Computed values

formula  space group  case  functional  remark  result
TaCrMo4  P2/m  -  PBEsol  -  elastic Debye temperature 429.6 K
BaSrRhO3  C2/m, monoclinic  substitutional N on the O site (N_O) (site 2 of 3), on 1 of 18 sublattice sites  SevenNet-l3i5 (machine-learned potential)  -  substitution energy 3.63 eV
YSc3AlN5  Imm2, orthorhombic  -  r2SCAN  doubtful  electron effective mass 0.30 m_e
ScPdNi4  F-43m, cubic  -  LDA  -  computed band gap 0.00 eV
L12 Pt3In  -  substitutional Ni on the Pt site (Ni_Pt), on 1 of 24 sublattice sites  r2SCAN+rVV10  doubtful: it includes the strain energy of another functional's geometry  substitution energy 0.45 eV
MnCrF5  C2/c, monoclinic  substitutional Cd on the Cr site (Cd_Cr), 16.7% Cd-doped  PBEsol  -  net spin moment of the cell 44 μB; largest spin moment on one atom 4.116 μB
LaYCoIn  Cmc21  -  PET-OMat-S (machine-learned potential)  -  shear modulus (Hill average) 22.80 GPa; Young's modulus (Hill average) 59.39 GPa; highest zone-centre vibration of the computed cell 168.0 cm⁻¹; energy of mixing from La2CoIn and Y2CoIn in the Cmcm structure 7.350 meV/atom; Poisson's ratio (Hill average) 0.302; longitudinal speed of sound in a polycrystal 3.519 km/s
In3Ga3STe5  Cm, monoclinic  -  PET-OMat-S+D3(BJ) (machine-learned potential)  -  bulk modulus 23 GPa
In2S2Te  I4_1md, tetragonal  substitutional Sb on the S site (Sb_S), on 1 of 12 sublattice sites  HSE06  -  computed widest gap near the Fermi level 1.348 eV; computed gap between filled and empty levels 0.000 eV; net spin moment of the cell 1 μB; largest spin moment on one atom 0.310 μB
TaRu2  I4_1/amd, tetragonal  (001)-oriented surface, d_slab = 6.0 Å  r2SCAN  -  density of states within about 0.2 eV of the Fermi level 0.965 states/eV per atom
In2Al2PAs3  P3m1, trigonal  (11-20)-oriented surface, d_slab = 10.3 Å  WC  -  ionization potential 5.10 eV
LaRhBN  P4/nmm  Gd substituting for La, 1 in 8  PET-OMat-S (machine-learned potential)  -  substitution energy -0.01 eV
Ba5Sr2  R-3m, rhombohedral  (11-20)-oriented surface, d_slab = 6.8 Å  r2SCAN  -  density of states within about 0.2 eV of the Fermi level 1.306 states/eV per atom
Ta2AlC MAX phase  -  substitutional Be on the Al site (Be_Al), on 1 of 8 sublattice sites  HSE06  -  density of states within about 0.4 eV of the Fermi level 0.251 states/eV per atom
MnGaGe  P4/nmm  Pt substituting for Ge, 1 in 8  PBEsol  -  substitution energy -0.60 eV
Y4AsSe3  Cmmm, orthorhombic  substitutional Te on the Se site (Te_Se) (site 1 of 2), on 1 of 12 sublattice sites  r2SCAN  -  substitution energy 1.05 eV
MoNi6Al  P4/mmm  neutral Mo-on-Al antisite, 32-atom cell, from the pure elements  HSE06  doubtful: it includes the strain energy of another functional's geometry  formation energy 3.73 eV
IrAl3  P6_3/mmc, hexagonal  (0001)-oriented surface, d_slab = 11.6 Å  HSE06  -  work function 3.60 eV
Ru2Si  C2/m, monoclinic  (001)-oriented surface, d_slab = 21.7 Å  r2SCAN  -  mean distance to the nearest neighbour 2.391 Å; distance between the film's outermost nuclei 19.84 Å; shortest distance between two atoms 2.293 Å
Rb2K2BeAs2  -  (11-20)-oriented slab, around 8 Å in thickness, indices relative to the ordered structure's axes, outermost Be exchanged for Fe  r2SCAN  -  electron affinity 2.10 eV
akimotoite (MgSiO3)  -  substitutional W on the Mg site (W_Mg), on 1 of 14 sublattice sites  TASK  -  net spin moment of the cell 1.994 μB; largest spin moment on one atom 1.556 μB
rhombohedral LaCuO3  -  substitutional As on the Cu site (As_Cu), 12.5% As-doped  PBEsol  -  density of states within about 0.4 eV of the Fermi level 0.280 states/eV per atom
Pt3Au2  C2/m, monoclinic  -  PBEsol  -  computed band gap 0.00 eV
PdPS  P213  -  PBEsol  -  Poisson's ratio (Hill average) 0.343; longitudinal speed of sound in a polycrystal 5.738 km/s; transverse speed of sound in a polycrystal 2.807 km/s; elastic Debye temperature 371.3 K
CaB2GeO6  R-3, rhombohedral  substitutional Bi on the Ge site (Bi_Ge), on 1 of 4 sublattice sites  r2SCAN  -  net spin moment of the cell 1 μB; largest spin moment on one atom 0.171 μB
Ga3NAs2  C222_1, orthorhombic  substitutional Ge on the Ga site (Ge_Ga) (next to 2 N), on 1 of 12 sublattice sites  PET-OMat-S (machine-learned potential)  -  substitution energy 1.03 eV
TaNbWMo  F-43m  (110) surface, 4.5 Å film  PET-MAD-S 1.6 (machine-learned potential)  -  surface energy 2.85 J/m2
LaAuZnAs2  P3m1, trigonal  -  r2SCAN  -  lattice constant a 4.344 Å; lattice constant c 6.979 Å
SrV2P4O14  P-1, triclinic  -  r2SCAN  -  lattice constant a 4.812 Å; lattice constant b 7.138 Å; lattice constant c 7.871 Å
L10 NbIr  -  -  PBEsol+DMFT  -  largest lasting moment of a d shell in the paramagnet 0.118 μB; largest instantaneous moment of a d shell 1.713 μB
Ag2In3  C2/m, monoclinic  (100)-oriented surface, d_slab = 9.0 Å  PBEsol  doubtful: the k-mesh, or the interpolation on it, may be too coarse  work function 4.22 eV
ScIrGa  P-62m, hexagonal  (10-10)-oriented surface, d_slab = 6.1 Å  PBEsol  doubtful  work function 3.72 eV